{"formula": "silicon carbide", "sg": "F-43m", "case": "carbon recoil atom, struck atom bonded to 4 Si, 18.8 eV transferred, single event, 184 atoms per cell, 0 K, initial momentum ~3° off [100] and 52° off the direction to a bonded atom, C lying 4.3 Å downrange at a lateral offset of 0.2 Å", "xc": "r²SCAN molecular dynamics", "number of carbon vacancies remaining": 1, "number of silicon vacancies remaining": 0.00, "number of displaced atoms remaining (interstitial, off-site or antisite)": 2, "number of replacement atoms (excluding antisites)": 0.00, "final distance of the primary recoil atom from its original lattice site [Å]": 3.5}
{"formula": "gas-phase reaction SiH3OCH(CH3)2 → SiH3OCHCH3 + CH3", "xc": "RPBE//PBE0-D3(BJ)", "remark": "not checked against measurements", "reaction enthalpy ΔrH at T = 298 K [kJ/mol]": 311.6}